HSE06 hybrid DFT gives the point defect Ce_La in perovskite LaYO3 (1/8 substitution) (remark: doubtful) a computed maximum gap around the Fermi energy of 4.053 eV.